r2SCAN+SOC run on Ba-Mg-Au-Ag compound BaMg2AuAg (I4mm, #107), (100) face, film 6.7 angstroms in thickness finished: density of states within about 0.2 eV of the Fermi level = 0.452 states/eV per atom
vdW-DF2 run on sodium lithium indium fluoride NaLi2InF6 (R3, #146) finished: calculated widest gap near the Fermi level = 5.337 eV, calculated gap between filled and empty levels = 5.337 eV
r2SCAN meta-GGA run on Sr-Ru-Sn compound Sr3Ru4Sn4 (I-43m, #217), Pb at the Sn position, 25% Pb doping finished: lattice constant a = 8.153 Å, mean distance from the doped site to its 4 nearest neighbours = 2.752 Å, change in volume per atom = 1.277 %
rVV10 run on ScBi2SbSe6 (Cm) finished: bulk modulus = 36 GPa